Computed values

* Co4Pt2Cu (R-3m): PET-OMat-S (machine-learned potential) V/N 12.7 Å³/atom
* SmCu₂Sn₂ (P4/nmm): PET-OMat-S (machine-learned potential) V/N 21.0 Å³/atom
* Ni3Cu4 (C2/m): GGA-PBEsol V/N 11.1 Å³/atom
* Ge<sub>2</sub>SiY<sub>6</sub>Zn<sub>3</sub> (C2/m): vdW-DF3-opt1 V/N 21.4 Å³/atom